Computed values

Task: estimate the PBEsol result for C diffusion along the Σ5 (210)[001] symmetric tilt grain boundary in bcc W (remark: the same calculation in r2SCAN missed its lab check; may depend on the cell's width).
Answer: interstitial C Em ∥ [001] 1.13 eV

Task: estimate the RPBE result for C diffusion along the coincidence interface of Rh(111) with N-terminated WC-type TaN(0001) (matched at 16:13 surface cells, rotated by 13.9°, TaN strained by 1.5% and 1.5%) (remark: the same calculation in r2SCAN missed its lab check; an idealized interface).
Answer: interstitial C Em ∥ [1̄01] 1.20 eV and interstitial C Em ∥ [12̄1] 1.20 eV

Task: estimate the RPBE result for diffusion of C along the Σ3 (111) symmetric tilt grain boundary with a [11̄0] tilt axis in bcc Ta (remark: the same calculation in r2SCAN missed its lab check).
Answer: interstitial C Em ∥ [11̄0] 2.19 eV and interstitial C Em ∥ [112̄] 2.19 eV